Simulation summary

1. Cs2HfI4Br2 [C2/m]: r2SCAN+rVV10 Hf–Br nearest-neighbor distance 2.58 angstrom, Hf–I nearest-neighbor distance 2.86 angstrom, Cs–Br nearest-neighbor distance 3.77 angstrom
2. Al$_8$Fe$_3$Mg$_9$Si$_{12}$O$_{48}$ [P1, triclinic]: r2SCAN+U shifted to the HSE06 gap zero-frequency electronic refractive index 1.71, ε$_{inf}$ 2.94, 589 nm refractive index 1.73, long-wavelength birefringence 0.003, birefringence (λ = 589 nm) 0.004, Abbe value 71
3. cesium manganese sulfide Cs$_5$Mn$_2$S$_6$ [C2/c, monoclinic]: r2SCAN+rVV10 volume per atom 33.4 Å³/atom
4. magnesium cadmium selenide MgCdSe$_2$ [R3m, rhombohedral]: r2SCAN+rVV10 Pugh's ratio B/G 3.34, speed of sound (longitudinal) 4.02 km/s, transverse acoustic velocity 1.86 km/s, Debye-averaged speed of sound 2.10 km/s, characteristic Debye temperature Θ 208 K, minimum phonon thermal conductivity 0.48 W/mK
5. copper indium selenide CuIn$_5$Se$_8$ [C2, monoclinic]: r2SCAN+rVV10 shifted to the HSE06 gap calculated absorption onset relative to the band gap 0.09 eV, photon energy hν at the 10 per micron onset of direct absorption 2.39 eV, direct absorption coefficient at 589 nm 4.0 per μm, η$_{max}$ of an ideal 0.5 μm thick solar cell (direct transitions only) 28.8 %
6. CrTaTe4 [C2/m]: r2SCAN+rVV10 modulus of rigidity (G) 19.2 GPa, Young modulus 47.5 GPa, Poisson's ratio 0.23, calculated density 7.42 g/cm3, B 26.3 GPa, universal elastic anisotropy (A$_U$) 2.1
7. hafnium copper silicide Hf$_2$CuSi$_2$ [C2/m, monoclinic]: r²SCAN imaginary part of the interband dielectric function at 0.5 eV 38, imaginary part of the interband dielectric function at 0.75 eV 25, imaginary part of the interband dielectric function at 1 eV 21, imaginary part of the interband dielectric function at 1.25 eV 25, imaginary part of the interband dielectric function at 1.5 eV 27, imaginary part of the interband dielectric function at 2 eV 18
8. cobalt iron chromium oxide CoFeCrO$_4$ [P4$_1$, tetragonal]: HSE magnitude of the largest Fe magnetic moment within atomic spheres 3.81 μB, magnitude of the largest Co magnetic moment within atomic spheres 2.57 μB, magnitude of the largest Cr magnetic moment within atomic spheres 2.40 μB